DFT results

- YIrSn [P$\bar{6}$2m, hexagonal]: r2SCAN+rVV10 magnetic moment 0.0 μB/atom
- Tl$_{5}$Te$_{2}$Cl [I4/mcm, tetragonal]: r2SCAN+rVV10 magnetic moment 0.0 μB/atom
- MnCrOs$_{2}$O$_{5}$F$_{3}$ [Pmn2$_{1}$, orthorhombic]: r²SCAN magnetic moment 0.0 μB/atom
- Th$_{2}$Ir$_{2}$C [P$\bar{3}$m1, trigonal]: r²SCAN magnetic moment 0.0 μB/atom
- CsAs$_{3}$F$_{10}$ [Pm, monoclinic]: r²SCAN magnetic moment 0.0 μB/atom
- K6Cu6AlF21 [R-3]: r²SCAN magnetic moment 0.0 μB/atom
- PbTaF$_{7}$ [P2$_{1}$/m, monoclinic]: r²SCAN magnetic moment 0.0 μB/atom
- GdCuSn [P6$_{3}$mc, hexagonal]: r²SCAN magnetic moment 0.0 μB/atom
- indium(I) chloride (InCl) [P4/nmm, tetragonal]: r²SCAN magnetic moment 0.0 μB/atom
- NaLi$_{2}$Mg$_{2}$F$_{7}$ [I4/mmm, tetragonal]: r²SCAN magnetic moment 0.0 μB/atom
- KZnSb [P$\bar{6}$m2, hexagonal]: r²SCAN magnetic moment 0.0 μB/atom
- ScInF6 [R-3]: r2SCAN+U magnetic moment 0.0 μB/atom